hybrid DFT (HSE06) gives rhombohedral AuBa2P [R-3m] (remark: without LO-TO splitting) a highest phonon wavenumber at q = 0 (without LO–TO splitting) of 201 cm⁻¹. HISS predicts that tetragonal NiPd3Mn4 [P4/mmm] has a mean atomic volume of 15.1 Å³/atom. rVV10 gives trigonal Pt2VS3Se3 [P3m1] a second-order elastic constant C13 of 31.86 GPa, a second-order elastic constant C33 of 38.10 GPa, a second-order elastic constant C44 of 21.82 GPa, a largest single-site spin moment (m_max) of 1.331 μ_B and a Voigt-Reuss-Hill Poisson ratio ν_VRH of 0.276. PET-OMat-S+D3(BJ) (machine-learned potential) predicts that orthorhombic HgCd2MgSe4 [Amm2] has a VRH shear modulus G of 14.08 GPa, an aggregate Young's modulus Y (VRH) of 38.56 GPa, a Voigt-Reuss-Hill Poisson ratio ν_VRH of 0.369, a polycrystalline P-wave velocity of 3.466 km/s, a transverse sound velocity vt of the polycrystalline aggregate of 1.580 km/s and a Debye temperature ΘD from the average sound velocity of 174.2 K. PET-OMAD-S (machine-learned potential) gives ScZr2Si [I-4m2] a second-order elastic constant C44 of 50.60 GPa and a Voigt-Reuss-Hill Poisson ratio ν_VRH of 0.296. r2SCAN+D4 predicts that rhombohedral Mg3BeTeS3 [R3m] has a mean atomic volume of 22.4 Å³/atom. hybrid DFT (HSE06) gives orthorhombic Al2CuZnPd4 [Cmmm] a minimum optical phonon frequency ω_min at the Γ point (imaginary modes negative) of 34.81 cm⁻¹. PET-OMat-S (machine-learned potential) gives hexagonal AlAu2Ti [P6_3/mmc] a formation energy per atom of -0.41 eV atom⁻¹.